{"formula": "substrate-free ZrO2 film 6 cation layers thick, cut parallel to the (001) plane of the non-polar Pbcn crystal", "case": "indexed on a 5.0 × 5.6 × 5.2 Å cell, with 1 H2O taken up on each face per 28 Å² cell", "xc": "one-shot HSE06 on r2SCAN+rVV10 orbitals and geometries", "remark": "not checked against measurements; the Pbcn crystal isn't quite a minimum; it may have no barrier to the lower form; only metastable", "E − E_ref (ref.: bulk monoclinic P21/c with isolated H2O at 0 K) [meV per cation]": 344.8}
{"formula": "P on the Co sublattice at the coincidence-site interface of B20 CoSi(001) and O-terminated α-quartz SiO2(0001)", "case": "substituting for Co 1.8 Å from the interface plane, one solute atom per 1.54 nm², matched at 8:7 surface cells, rotated by 0°, SiO2 strained by 2.9% and 1.8%", "xc": "DFT-r2SCAN", "remark": "not checked against measurements; an idealized interface, with no sites tried inside the SiO2; the partner has distorted; the host has moments that may be an artifact; the interface was relaxed in a higher electronic state", "segregation energy E_seg (zero: solute substituting in bulk CoSi, negative: bound) [eV]": -4.83}
{"formula": "Zr(NMe2)4 adsorbed on α-quartz SiO2(0001) with 9.7 geminal silanols per nm²", "case": "coverage 0.70 per nm², intact", "xc": "r2SCAN+rVV10", "remark": "at best metastable, as a reacted form is lower in r2SCAN+rVV10", "substrate deformation energy E_def,sub [eV]": 0.01, "deformation energy of the adsorbate [eV]": 0.04, "interaction energy of adsorbate and substrate frozen in their adsorbed geometries [eV]": -0.85, "nonlocal vdW term of the adsorption energy [eV]": -0.59}
{"formula": "CuAl", "sg": "C2/m", "case": "(111) surface, outer planes as cut: Cu2/Al/Al/Cu at depths of 0.0/0.3/0.4/1.1 Å, axes: 12.1 × 4.1 × 6.9 Å", "xc": "r2SCAN+rVV10//rev-vdW-DF2", "remark": "not checked against measurements", "surface energy σ (at mid-range chemical potentials) [J m⁻²]": 2.11}
{"formula": "Ti(NMe2)4 adsorbed on Si0.5Ge0.5(100)-(2×1), with one H on each dimer atom", "case": "coverage 0.82 per nm², intact", "xc": "r2SCAN+rVV10", "remark": "one random arrangement of the alloy", "substrate deformation energy E_def,sub [eV]": 0.01, "deformation energy of the adsorbate [eV]": 0.03, "interaction energy of adsorbate and substrate frozen in their adsorbed geometries [eV]": -0.67, "nonlocal vdW term of the adsorption energy [eV]": -0.50}
{"formula": "H/CoSi2(111) adlayer system with atomic H on the Si termination", "case": "1.12 nm² cell", "xc": "rev-vdW-DF2", "work function of the adsorbate-covered surface at 10.8 per nm² [eV]": 4.57, "Bader net charge per adsorbed species (mean) at 10.8/nm² [e]": -0.47, "work function of the adsorbate-covered surface at 13.5 per nm² [eV]": 4.83, "Bader net charge per adsorbed species (mean) at 13.5/nm² [e]": -0.49, "work function of the adsorbate-covered surface at 16.1 per nm² [eV]": 4.82, "Bader net charge per adsorbed species (mean) at 16.1/nm² [e]": -0.44}
{"formula": "Cu2O(100) with bridging OH at an areal density of 5.6/nm², standing in for copper's native oxide", "case": "reaction Mo(MeCp)(CO)2(NO) → C8H6MoNO3* + H* (by C-H scission; Mo(MeCp)(CO)2(NO) = dicarbonyl(methylcyclopentadienyl)(nitrosyl)molybdenum), 1.43 nm² cell, gas at 10 Pa", "xc": "transition-state theory on optB88-vdW//r2SCAN+rVV10", "remark": "r2SCAN+rVV10 missed its lab check on sticking probabilities; a lower path may exist; with estimated vibrations", "common logarithm of the forward reaction rate coefficient (per second, from the adsorbed state) at 250 °C": -4.0}
{"formula": "aluminium antimonide (AlSb)", "sg": "F-43m", "case": "coherent (111) twin boundary, a rotation twin, under 2% tensile biaxial strain in the plane, repeated every 36 Å", "xc": "TASK on r2SCAN geometries", "remark": "not checked against measurements; a shift away from the gap comes only from the repetition", "computed bandgap narrowing [eV]": 0.060, "valence band maximum relative to that of the perfect crystal [eV]": -0.002, "ΔEc relative to the perfect crystal (positive = higher in energy) [eV]": -0.062}
{"formula": "indium gallium zinc oxide (InGaZnO4)", "sg": "P2/m", "case": "platinum at the gallium position, Ga and Zn ordered in rows, charge 0, spin 1/2, about Cs symmetry, nucleus: O with 2 Zn at 1.97 Å, 1 Ga at 2.02 Å and 1 Pt at 2.18 Å, 2.18 Å from the atom with the most spin", "xc": "DD-PBE0 on HSE06 geometries", "isotropic hyperfine interaction with the oxygen-17 nucleus [MHz]": -104, "A_dip(¹⁷O) (A∥ = A_iso + 2A_dip) [MHz]": -38.3, "¹⁷O CQ [MHz]": -4.38, "site spin magnetisation (Voronoi-cell integration) [electrons]": 0.230}
{"formula": "a free-standing (001) film of 6 cation layers cut from polar orthorhombic (Pca21) HfO2", "case": "polar axis c, 1×2 cell, with 2 × (OH⁻ added on the positive face and H⁺ added on the negative face), doped with 2 Sm for Hf and 1 O vacancy per 52 Å² cell, dopants in the outermost cation layer at the polarization's positive face", "xc": "LDA on r2SCAN+rVV10 geometries", "remark": "the same calculation in r2SCAN+rVV10 missed its lab check; includes a lasting rearrangement of the host; the doped film is only metastable with the dopants in the middle", "segregation energy from the film's middle (negative if favorable) [eV per Sm]": -0.358}
{"formula": "Si–N bond-breaking reaction between H3PO4 and Si(NH2)2F-NH2 (silicon nitride in the cluster approximation) under aqueous conditions", "case": "3 further explicit waters, etchant at 1 mol/L, associative path", "xc": "LC-ωPBE-D3(BJ)/SMD//B3LYP-D4", "remark": "this method missed its lab check", "G(INT3, adduct) − G(separated reactants) at 25 °C [kJ mol⁻¹]": -58.6, "ΔG for forming the fourth intermediate, an adduct, from the isolated reactants at 25 °C [kJ mol⁻¹]": -88.2, "free energy of TS5 (3 H transfers) relative to isolated reactants at 25 °C [kJ mol⁻¹]": -83.8, "ΔG for forming the fifth intermediate, an adduct, from the separate reactants at 25 °C [kJ mol⁻¹]": -130.0, "free energy of the sixth transition state (Si-N bond breaking) relative to the isolated reactants at 25 °C [kJ mol⁻¹]": -80.3, "Gibbs free energy change from the separated reactants to the product complex at 25 °C [kJ mol⁻¹]": -120.6}
{"formula": "tetragonal polymorph of HfO2 (P42/nmc) with tin replacing 3.12% of the host cations", "case": "stress-free, one quasi-random Hf31SnO64 cell", "xc": "DFT-r2SCAN", "remark": "not checked against measurements; the atoms moved further after the cell was relaxed, which leaves some stress", "average ion-clamped dielectric constant ε∞": 4.71}
{"formula": "pristine Co(0001)", "case": "reaction [C2H3O2]* + MoO2Cl2 → Cl* + [C2H3O2]MoO2Cl* at a full inhibitor layer of acetic acid (bound by AcOH → C2H3O2* + ½ H2; 6.8 per nm²), less one molecule per cell,, 1.47 nm² cell, gas at 10 Pa", "xc": "transition-state theory on rev-vdW-DF2//r2SCAN+rVV10", "remark": "not checked against measurements; a lower path may exist; from a constrained structure, not a true saddle; the product can fall back, so it assumes a further step that takes 1 s; the top may be a constrained point on the way into the layer; with estimated vibrations", "log10 of the site-normalised net rate (s⁻¹) at 250 °C, parallel reactions not considered": -1.1, "log10 of the site-normalised net rate (s⁻¹) at 400 °C, parallel reactions not considered": -3.9, "log10 of the site-normalised net rate (s⁻¹) at 550 °C, parallel reactions not considered": -5.6}
{"formula": "isolated K atom dissolved interstitially in an amorphous Si-rich SiN:H dielectric (H atomic fraction 13%)", "case": "Fermi level at mid-gap", "xc": "DD-PBE0 on r2SCAN geometries", "remark": "not checked against measurements; the glass is a bond-switching model", "most stable charge state [e]": 1}
{"formula": "substitutional In atom in the top layer of Rh(110)", "xc": "rev-vdW-DF2", "remark": "this method missed its lab check on pure metals", "formation energy of substitutional In at the Rh site relative to InH3(g) − 3/2 H2(g) and Rh(s) [eV]": -4.06, "segregation energy relative to the equivalent site 5.2 Å below the surface (negative if this site is favored) [eV]": -1.79}
{"formula": "the reaction CCCHCCHO* + O* → CCCHCCO* + OH* on Cu(111)", "xc": "harmonic transition-state theory on rev-vdW-DF2", "remark": "this method missed its lab check on barriers", "log10 of the forward rate constant in s⁻¹ at 200 °C, per site at unit coverages": 2.1, "log10 of the forward rate constant in s⁻¹ at 300 °C, per site at unit coverages": 4.2, "log10 of the forward rate constant in s⁻¹ at 400 °C, per site at unit coverages": 5.6, "lg(k_rev/s⁻¹) at 300 °C, site-normalised, unit coverages": 2.6}
{"formula": "amorphous In-Zn oxide (In:Zn = 1:1)", "case": "Zn atom (bonded to 4 O; 3.51 Å from the defect) at interstitial H (charge -1; as H on metal; nearest metals Zn at 1.7 Å, In at 1.8 Å, In at 3.1 Å, Zn at 3.1 Å and In at 3.3 Å)", "xc": "DFT-r2SCAN", "remark": "not checked against measurements; a learned potential made the glass; usually not the lowest form at this charge; includes a lasting rearrangement of the glass; without the cell's charged background, about 0.2 eV higher per unit of positive charge; with the core hole its sign may differ", "initial-state chemical shift of the Zn 1s binding energy from its mean in the defect-free film [eV]": 0.04, "initial-state Zn 1s core-level binding energy shift relative to the same atom in the defect-free structure [eV]": -0.05}
{"formula": "α-aluminum(III) oxide", "case": "gallium at the aluminum position, charge +1, spin 1/2, about C1 symmetry, nucleus: Al with 6 O at 1.82 to 2.00 Å, 1.85 Å from the atom with the most spin", "xc": "DD-PBE0 on HSE06 geometries", "remark": "the isotropic part lacks core polarization", "²⁷Al isotropic hyperfine coupling constant [MHz]": -29.0, "b(²⁷Al) = (A∥ − A_iso)/2 [MHz]": 0.94}
{"formula": "shandite Pb2Ni3S2", "case": "r2SCAN structure", "xc": "r2SCAN + Boltzmann transport with a constant mean free path", "remark": "this method missed its lab check; the bands' parts of the mean Hall coefficient nearly cancel, so unequal scattering could change even its sign", "apparent Hall density at T = 295 K based on the magnitude of the average RH [×10²² cm⁻³]": 1.17, "Hall mobility per nm of mean free path at 295 K [cm2/V·s]": 1.56}
{"formula": "free pair of neutral nickel and rhenium atoms", "case": "lowest electronic state found, positive if the Re end is positive", "xc": "scalar-relativistic r2SCAN", "dipole moment at a separation of 0.8 Å [D]": 1.84, "dipole moment at a separation of 0.9 Å [D]": 1.76, "dipole moment at a separation of 1 Å [D]": 1.64, "dipole moment at a separation of 1.1 Å [D]": 1.57, "dipole moment at a separation of 1.2 Å [D]": 1.49, "dipole moment at a separation of 1.3 Å [D]": 1.32}
{"formula": "titanium(III) nitride (TiN)", "sg": "Fm-3m", "case": "Ag dissolved, rich limits set by the pure elements or spontaneous vacancies, ignoring other compounds", "xc": "RPBE on r2SCAN geometries", "remark": "the same calculation in r2SCAN missed its lab check", "Q (V_Ti mechanism, equilibrium, Ti-rich, from the most stable site) [eV]": 4.78, "activation energy for N-vacancy-mediated diffusion at equilibrium under Ti-rich conditions, referenced to the most stable site [eV]": 3.51, "activation energy for Ti-vacancy-mediated diffusion at equilibrium under N-rich conditions, referenced to the most stable site [eV]": 3.02, "Q (V_N mechanism, equilibrium, N-rich, from the most stable site) [eV]": 8.80}
{"formula": "WF6 adsorbed on bare bixbyite Y2O3(111)", "case": "coverage 0.52 per nm², intact", "xc": "r2SCAN+rVV10", "remark": "not checked against measurements", "adsorbate binding energy Eb (more negative = stronger binding) [eV]": -3.22}
{"formula": "gas-phase oxidative addition TaHCp2 + H2 → TaH3Cp2", "xc": "ωB97X-D3(BJ)", "hydrogen–hydrogen distance for the ruptured bond in the reaction product [angstrom]": 3.11, "product-state H–H bond order from Mayer analysis (bond broken in the reaction)": 0.00, "d(Ta–H) of the new bond in the product [angstrom]": 1.75, "Mayer bond order between the newly bonded Ta and H atoms in the product": 0.89, "Hirshfeld charge on Ta in the product [e]": 0.25}
{"formula": "C2H6 dissociation (C2H6* → 2 CH3*) on the Si termination of IrSi(011) (b < a < c setting)", "xc": "r2SCAN+rVV10//rev-vdW-DF2", "remark": "not checked against measurements", "reaction energy at infinite separation of the adsorbed species [eV]": -1.23}